rev-vdW-DF2 predicts that the reaction TiCp2* + H* → Ti(Cp)* + CpH* on Al-terminated Al3Ti(110) (remark: a lower path, on which other bonds change too, may exist; the barrier may be far too high, as the path may not begin at the reactant's lowest pose; the path may not begin at the reactant's pose; DFT didn't follow the whole path) has a Ti-C bond length in the transition state (breaking bond) of 2.41 angstrom, a TS C···H distance (bond formation) of 2.69 angstrom, a magnitude of the TS imaginary frequency with the slab atoms held fixed of 97 cm^-1, a Q_ads^TS (Bader, net) of -0.74 e and a zero-point energy correction to the forward activation energy of 0.03 eV.